First-principles data

| Crystal | Symmetry | System | Theory | Remark | ΔE_sub [eV] |
|---|---|---|---|---|---|
| cubic Laves phase TiCo₂ | - | Ag_Ti, 1 out of 16 | PBEsol | - | 1.58 |
| beta-InSe | - | W_In, 1 out of 16 | MACE-MPA-0+D3(BJ) (machine-learned potential) | - | 3.21 |
| alpha-Co | P6₃/mmc, no. 194 | Ir_Co, 1 out of 36 | SOGGA | doubtful: it includes the strain energy of another functional's geometry | 0.25 |
| SrIn2SnO6 | R3 | Ga substituting for Sn, 1 in 4 | SevenNet-0 (machine-learned potential) | - | 1.02 |
| triclinic Ga₃BAs₄ | P1, no. 1 | Si_B, 1 out of 4 | HSE06 | - | -0.12 |
| rhombohedral K₈Na₃Tl₁₃ | R3̄m, no. 166 | Cs_K (12-fold site), 1 out of 8 | PET-OMat-S (machine-learned potential) | - | 0.20 |
| In4NPAs2 | Pmm2 | Sb substituting for P, 1 in 4 | r²SCAN | - | 0.45 |
| trigonal RbGaSbH | P3m1, no. 156 | Bi_Sb, 1 out of 9 | HSE06 | doubtful: it includes the strain energy of another functional's geometry | 0.33 |
| In₃SeF₇ | - | Cl_F (site 1 of 3) in a sheet, 1 out of 21 | r2SCAN+rVV10 | doubtful: it includes the strain energy of another functional's geometry | 1.43 |
| MgAgAs-type TiPtGe | - | Nb_Ti, 1 out of 8 | r²SCAN | - | 1.75 |
| tetragonal V₄Cr₃Ir | P4/mmm, no. 123 | Hf_V, 1 out of 16 | r²SCAN | - | 0.97 |
| NbS₃-I | P1̄, no. 2 | vanadium atom occupying a Nb lattice site (site 1 of 2), 1 out of 8 | rVV10 | - | 0.77 |